Computed values

## InGaZnO$_{4}$ quenched into the amorphous state at 270 K ps⁻¹, O atom (neighbours Ga at 1.84 Å (which has 4 O), Ga at 1.91 Å (4 O), Zn at 2.00 Å (4 O); 3.77 Å from the defect) at an O vacancy holding one H (charge 0; as H on metal; the missing O was bonded to 1 In, 1 Ga and 1 Zn; nearest metals Ga at 1.3 Å, Zn at 2.2 Å, In at 2.3 Å, In at 3.1 Å and Ga at 3.5 Å)
LAK on r²SCAN geometries results
remark: not checked against measurements; a learned potential made the glass; it may ionize in a larger cell; this form is never the stable one in HSE06
A$_{iso}$(¹⁷O): -46.5 MHz
smallest-magnitude principal component of the oxygen-17 hyperfine interaction: -40.3 MHz
intermediate-magnitude principal value of the ¹⁷O hyperfine tensor: -40.6 MHz
principal ¹⁷O HFCC (largest in magnitude): -58.8 MHz